First-principles data

compound & space group & functional & crystallographic density D$_{x}$ [g/cm3] & formation energy ΔE$_{cp}$ relative to the most competing phases [meV/atom] & atomization energy per atom [eV/atom] \\
\hline
KAcSiSe4 & P21 & r2SCAN+rVV10 & 4.89 & -45 & 4.43 \\